| Crystal | Space group | Theory | Result |
|---|---|---|---|
| GeBi4STe6 | P-3m1, trigonal | DFT (LDA) | directional harmonic mean hole mass ⟨1/mh*⟩⁻¹ 0.182 mₑ |
| B4CO4 | I-4, tetragonal | DFT-PBEsol | directional harmonic mean hole mass ⟨1/mh*⟩⁻¹ 1.737 mₑ; Voigt–Reuss–Hill shear modulus 222.0 GPa; modulus of elasticity (Hill average) 517.6 GPa; elastic constant C11 493.2 GPa; elastic constant C12 159.1 GPa |